compound, system, method, remark, adduct-intermediate electronic energy measured from the reactants at infinite separation [kJ/mol]
Si–O bond cleavage in the silicon oxynitride cluster model Si(OSiH3)2(NH2)-OSiH3 by H3PO4 in aqueous solution, "3 additional explicit water molecules, 1 M etchant, associative mechanism", ωB97M-V/SMD//B3LYP-D4, this method missed its lab check, -103.1